CH₂C(O)CHC(O)CHO on Cu(111) was studied in rev-vdW-DF2 (remark: some starts fell apart, so it may be short-lived), where its smallest bond length between C of the adsorbate and Cu of the surface equals 2.16 Å, its smallest bond length between O of the adsorbate and Cu of the surface equals 2.00 Å, its maximum C-C bond length within the adsorbate equals 1.48 Å and its longest intra-adsorbate C-O bond length equals 1.33 Å.